Computed values

At the r²SCAN+U level, RbMn3O6 (space group No. 12) shows a formation energy of -1.97 eV/atom.

At the r2SCAN level, V8CN2 (space group C2/m) shows a calculated band gap of 0.00 eV.

According to r2SCAN, LaPd2SnP (space group No. 129) has an electrons per atom (filled shells, Sn 5s) of 1.4, a band centre from the Fermi level (filled shells, Sn 5s) of -7.74 eV, an electrons per atom (filled shells, Sn 5p) of 2.7, a band centre from the Fermi level (filled shells, Sn 5p) of -3.45 eV, an electrons per atom (filled shells, P 3p) of 3.7 and a band centre from the Fermi level (filled shells, P 3p) of -3.73 eV.

According to HSE06, C13H14FNO2S2Si (space group No. 2) has a calculated band gap of 3.83 eV.

At the r2SCAN level, Sc2Mg2Ag2CdTl (space group No. 115) shows a unscreened plasma energy of free electrons of 4.48 eV, a least unscreened plasma energy over polarisations of 4.33 eV, a lowest plasmon of 11.44 eV, a plasmonic quality −ε1/ε2 at 633 nm of 0.22, a sunlight absorbed by an opaque piece of 42 % and a daylight through a 10 nm film of 40 %.

According to r2SCAN, Ag2AuSbS4 (space group No. 31) has a hole mass (along a) of 0.54 m_e, a hole mass (along c) of 1.6 m_e and a hole mass (along b) of 14 m_e.

According to r2SCAN, thallium tetrafluoroaluminate (space group No. 123) has a shear modulus of 32.1 GPa, a Young's modulus of 83.5 GPa, a Poisson ratio of 0.30, a density of 6.08 g/cm³, a hydrostatic bulk modulus of 65.9 GPa and a universal anisotropy index of 1.9. As measured, it has a density of 6.09 g/cm³ (tetragonal).

According to r²SCAN+U+rVV10, CuRe2(NH3)4O8 (space group No. 2) has a Curie Weiss temperature of -2.3 K.

According to r²SCAN+rVV10, C6H6BrN5 (space group No. 4) has an electron effective mass of 7.60 m_e.

According to r²SCAN+rVV10, C8H9NO4S (space group No. 2) has an electrons per atom (filled shells, N 2p) of 3.9, a band centre from the valence band top (filled shells, N 2p) of -5.59 eV, an electrons per atom (filled shells, S 3p) of 1.5 and a band centre from the valence band top (filled shells, S 3p) of -7.25 eV.

At the r²SCAN+rVV10 level, Na2CeBr6 (space group No. 148) shows a formation energy of -1.77 eV/atom.

At the r2SCAN level, Pd3BiAs (space group No. 71) shows a volume of 18.7 Å³/atom.

At the r2SCAN level, Zr4AlAs (space group P4/mcc) shows an absorption of a small sphere in water (400 to 700 nm) of 16 μm²/μm³ and an absorption of a small sphere in water (700 to 1350 nm) of 4.8 μm²/μm³.

According to r²SCAN+U, Rb4U3Si4O17 (space group No. 12) has an energy above hull of 11 meV/atom and a density of 4.92 g/cm³.

According to r2SCAN, Sc2Mg2CuAgAu2 (space group No. 115) has a mean Bader basin volume (Sc) of 11.1 Å³, a mean Bader basin volume (Mg) of 6.0 Å³, a mean Bader basin volume (Cu) of 21.8 Å³, a mean Bader basin volume (Ag) of 24.9 Å³ and a mean Bader basin volume (Au) of 31.1 Å³.

According to r2SCAN, Cu5PdS4 (space group Pmmn) has an interband ε2 (3 eV) of 4.8 and an interband ε2 (5 eV) of 8.3.

According to r2SCAN, Y4PdAl (space group No. 216) has a shear modulus of 27.5 GPa, a Young's modulus of 72.0 GPa, a Poisson ratio of 0.31, a density of 5.14 g/cm³, a hydrostatic bulk modulus of 62.6 GPa and a universal anisotropy index of 0.01.

At the r2SCAN level, Ni3Sn2As2 (space group No. 166) shows a permittivity at 633 nm (ε1) of 6.1 and a permittivity at 633 nm (ε2) of 28.

At the r²SCAN+rVV10 level, Ba2InZrSe5 (space group No. 36) shows a shear modulus of 22.5 GPa, a Young's modulus of 57.3 GPa, a Poisson ratio of 0.27, a density of 5.62 g/cm³, a hydrostatic bulk modulus of 41.4 GPa and a universal anisotropy index of 0.40.

At the r2SCAN level, Ta7Nb (space group No. 139) shows a states at Fermi level with spin-orbit coupling of 1.29 per eV per atom and a cohesive energy with spin-orbit coupling of 7.37 eV/atom.

At the r²SCAN+U shifted to the HSE06 gap level, Mg30MnFeO32 (space group P4/mmm) shows an onset of direct absorption at 1 per μm of 4.81 eV, a calculated onset above band gap of 1.04 eV, an onset of direct absorption at 10 per μm of 6.34 eV, a direct absorption at 589 nm of 0.00 per μm and an efficiency of an ideal solar cell 0.5 μm thick by direct absorption of 0.0 %.

According to r2SCAN, CsAgSiO3 (space group No. 12) has a nearest neighbours (Si–O) of 1.60 Å, a nearest neighbours (Ag–O) of 2.06 Å and a nearest neighbours (Cs–O) of 3.05 Å.

According to r2SCAN, Sr2Ir2Si (space group No. 15) has a states at the Fermi level per eV per atom of its element (Sr 4d) of 0.20, a states at the Fermi level per eV per atom of its element (Ir 5d) of 0.27 and a states at the Fermi level per eV per atom of its element (Si 3p) of 0.26.

According to r²SCAN+rVV10, CaLa4Te5 (space group No. 87) has a band centre from the Fermi level (filled shells, Te 5p) of -3.97 eV.

According to r²SCAN+rVV10, V2O5 (space group C2/m) has an elastic constant (C46) of -0.3 GPa.

According to r2SCAN, SrPdAuGa2 (space group No. 129) (remark: metallic, and in good metals electrons carry most of the heat) has a bulk over shear modulus of 4.28, a longitudinal sound speed of 3.57 km/s, a transverse sound speed of 1.51 km/s, a mean sound speed of 1.70 km/s, a Debye temperature of 185 K and a minimum lattice thermal conductivity of 0.49 W/(m K).

At the r²SCAN+U level, Ba2FeInO5 (space group Cmc21) shows an elastic constant (C11) of 178 GPa, an elastic constant (C12) of 60.7 GPa, an elastic constant (C13) of 50.2 GPa, an elastic constant (C22) of 95.4 GPa, an elastic constant (C23) of 74.1 GPa and an elastic constant (C33) of 102 GPa.

At the r²SCAN+rVV10 level, NbNi2Te2Se (space group No. 11) shows a reflectance (450 nm) of 45 %, a reflectance (550 nm) of 43 %, a reflectance (633 nm) of 44 % and a reflectance (650 nm) of 44 %.

According to r2SCAN, Sr6PdPt2 (space group No. 162) has a reflectance (450 nm) of 33 %, a reflectance (550 nm) of 53 %, a reflectance (633 nm) of 59 % and a reflectance (650 nm) of 59 %.

According to r²SCAN+rVV10, Tl2CdCl4 (space group No. 55) has a bulk over shear modulus of 2.17, a longitudinal sound speed of 2.55 km/s, a transverse sound speed of 1.36 km/s, a mean sound speed of 1.52 km/s, a Debye temperature of 149 K and a minimum lattice thermal conductivity of 0.32 W/(m K).

At the r2SCAN level, Zr4AlSnC2 (space group No. 187) shows an absorption of a small sphere in water (400 to 700 nm) of 15 μm²/μm³ and an absorption of a small sphere in water (700 to 1350 nm) of 5.8 μm²/μm³.

According to r²SCAN+rVV10, CaCu (space group No. 194) has an electrons per atom (filled shells, Cu 3d) of 9.9 and a band centre from the Fermi level (filled shells, Cu 3d) of -3.20 eV.